First-principles data

Formula  Symmetry  System  Theory  Remark  Highest optical phonon frequency at Γ [cm⁻¹]  lab value
Hg4MgSe2Te3  I-4m2  -  SevenNet-l3i5 (machine-learned potential)  without LO-TO splitting  242  -
C16H22O8  P-1  at 1 GPa  PET-OMat-S+D3(BJ) (machine-learned potential)  without LO-TO splitting  3093  -
HfZr7B4N4  Cm  -  PET-OMat-S (machine-learned potential)  without LO-TO splitting  737  -
TiAgAl3  P3m1  -  PET-MAD-S 1.6 (machine-learned potential)  without LO-TO splitting  353  -
Sn2GePb5  Imm2  -  GGA-PBEsol  without LO-TO splitting  170  -
Hf3S  P6322  -  r²SCAN  without LO-TO splitting  420  -
CFeGaMo  P-3m1  -  GGA-PBEsol  without LO-TO splitting  683  -
O10P2Pb2U  C2/m  -  MACE-MPA-0 (machine-learned potential)  doubtful: it relaxed to a cell whose proportions differ from the given one's by over 8%; without LO-TO splitting  1013  -
C6H2B2F2Se4  P-1  -  HSE06+D3(BJ)  without LO-TO splitting  3190  -
rock-salt ZrC  Fm-3m  -  GGA-PBEsol  without LO-TO splitting  442  zone-centre TO phonon = 13 THz (zone-centre optical mode, TO and LO not distinguished)
Hg2SeSn2Te3  I4/mmm  -  PET-OMAD-S (machine-learned potential)  without LO-TO splitting  117  -
As5GaIn5N  Cm  -  PET-OMat-S (machine-learned potential)  without LO-TO splitting  484  -
Cs2GeCl2At2  I4/mmm  -  GGA-PBEsol  without LO-TO splitting  134  -
Co7GeSi6  P4/mmm  -  SevenNet-0 (machine-learned potential)  without LO-TO splitting  363  -
NiRu2W  P4/mmm  -  MACE-MPA-0 (machine-learned potential)  without LO-TO splitting  206  -
AlRu2Y3  P4/mmm  -  HSE  without LO-TO splitting  247  -